1. Ag adatom on free-standing tetravacancy graphene (missing one C and its 3 nearest neighbours): RPBE on r²SCAN+rVV10 geometries (remark: not checked against measurements; leaving the opening costs more; this method shows no barrier at that structure) barrier to cross the sheet from its most stable binding site -0.53 eV
2. bare W(110), reaction [C2H6N]* + HfCp2Cl2 → Cl* + [C2H6N]Hf(C5H5)2Cl (HfCp2Cl2 = dichlorobis(cyclopentadienyl)hafnium) at a full inhibitor layer of bis(dimethylamino)dimethylsilane (bound by SiMe2(NMe2)2 → SiC4H12N* + C2H6N*; 1.3 per nm²), 1.48 nm² cell: optB88-vdW//r²SCAN+rVV10 (remark: not checked against measurements) reaction energy from the separated reactants to the adsorbed products -0.23 eV, E(separated products) − E(separated reactants) 0.84 eV
3. fluorinated monoclinic HfO2(-111), with 18.3 F per nm², band of the Hf-F stretch of F bonded to Hf (6 modes per cell), cell area 1.3 nm²: r²SCAN+rVV10 (remark: such values missed their lab check in r2SCAN+rVV10) harmonic vibrational frequency of the band's lowest mode 645 1/cm, harmonic frequency ω of the band's highest-frequency mode 677 1/cm, harmonic frequency (E ⊥ surface) 677 1/cm, harmonic IR band position for light polarized parallel to the surface 646 1/cm
4. diamond cubic Si, pair made of a substitutional B atom and C in an interstitial position (B_Si–C_i), charge 0, spin 1/2, about C2v symmetry, nucleus: Si with 4 Si at 2.34 to 2.36 Å, 3.37 Å from the atom with the most spin, mean of 4 alike: PBEsol on HSE06 geometries (remark: the isotropic part lacks core polarization) isotropic ²⁹Si hyperfine parameter A_iso -26.6 MHz, ²⁹Si anisotropic hyperfine parameter b (with A∥ = a + 2b) -2.82 MHz
5. a-InGaZnO4 at a low density of 5.24 g/cm³, O atom (bonded to 2 In and 1 Zn; 3.50 Å from the defect) at an O vacancy holding one H (charge +1; as H on metal; the missing O was bonded to 1 In, 1 Ga and 1 Zn; nearest metals Ga at 1.5 Å, Zn at 2.4 Å, In at 3.3 Å, Zn at 3.4 Å and Zn at 3.4 Å): LAK on r²SCAN geometries (remark: such values missed their lab check; a learned potential made the glass) NQCC C_Q for ¹⁷O 4.04 MHz
6. HfO2 in the monoclinic P21/c phase with cation-site fractions of 3.12% Gd and 3.12% Sc and a compensating O-site vacancy fraction of 1.56%, fully relaxed Hf30GdScO63 supercell, one special quasi-random structure: DFT (r2SCAN) (remark: not checked against measurements) relative energy with respect to the ferroelectric Pca2_1 phase -54.8 meV per formula unit
7. gas-phase reaction Si(SiH3)F3 → Si(SiH3)F2 + F: ωB97M(2)//PBE0-D3(BJ) bond dissociation enthalpy, ΔH_298 661.5 kJ/mol
8. zinc-blende GaAs [F-43m], vacancy on Ga's site, charge -3, no free-carrier scattering: HSE06 (partly with r²SCAN force constants) + T-matrix and Boltzmann transport (remark: the same calculation in r2SCAN missed its lab check on dopants that give free carriers; the defect's scattering is probably a little low; the change in the bonds probably reaches beyond the atoms calculated; from a small supercell, whose images affect the defect strongly; a lower structure may have been missed; this charge state may not be the stable one) lattice thermal conductivity at 300 K for a defect concentration of 1 × 10¹⁷ cm⁻³ 46.1 W/mK, phonon thermal conductivity at 300 K and a defect density of 1 × 10¹⁸ cm⁻³ 45.0 W/mK, lattice heat conductivity for 1 × 10¹⁹ defects per cubic centimeter at 300 K 37.8 W/mK, κL at 300 K with 1 × 10²⁰ defects/cm³ 19.4 W/mK, phonon thermal conductivity at 300 K and a defect density of 1 × 10²¹ cm⁻³ 6.71 W/mK
9. gas-phase reaction Al(CH3CH(CH2)CH3)2Cl → Al(CH3CH(CH2)CH3)Cl + CH3CH(CH2)CH3: ωB97M-V//PBE0-D3(BJ) (remark: not checked against measurements) enthalpy of reaction at 298 K 339.0 kJ/mol
10. amorphous indium gallium zinc oxide with an atomic ratio of In:Ga:Zn = 1:2:1, O atom (bonded to 2 Ga and 1 Zn; 3.74 Å from the defect) at interstitial H (charge -1; as a hydroxyl; nearest metals Zn at 2.3 Å, Zn at 2.4 Å, Ga at 2.5 Å, In at 2.7 Å and In at 3.0 Å): DFT (r2SCAN) (remark: such values missed their lab check; a learned potential made the glass; metals trap two of the electrons, and in HSE06 such forms are almost never as stable as charge +1) NQCC C_Q for ¹⁷O 5.52 MHz, electric field gradient asymmetry parameter 0.31
11. an isolated pair of neutral O and Cl atoms, lowest electronic state found, relative to the separate atoms: scalar-relativistic CCSD(T) (remark: not checked against measurements) energy relative to the separated atoms at R = 0.1 Å 10139.8 eV, energy relative to the separated atoms at R = 0.125 Å 7123.9 eV, energy relative to the separated atoms at R = 0.15 Å 5268.1 eV, energy relative to the separated atoms at R = 0.2 Å 3143.7 eV, energy relative to the separated atoms at R = 0.25 Å 1991.5 eV, energy relative to the separated atoms at R = 0.3 Å 1317.1 eV
12. amorphous ternary oxide containing indium and gallium in a mole ratio of 1 to 2, In atom (with a share of the trapped electrons; neighbours O at 2.21, 2.32 and 2.37 Å; H at 2.26 Å; nearest metal Ga at 3.14 Å; 2.02 Å from the defect) at an O vacancy holding one H (charge -1; as H on metal; the missing O was bonded to 1 In and 3 Ga; nearest metals In at 2.0 Å, Ga at 2.1 Å, Ga at 2.2 Å, Ga at 2.4 Å and Ga at 3.2 Å): LAK on r²SCAN geometries (remark: such values missed their lab check, which had only other elements; a learned potential made the glass; metals trap two of the electrons, and in HSE06 such forms are almost never as stable as charge +1) C_Q(¹¹⁵In) -270 MHz, electric field gradient asymmetry parameter 0.39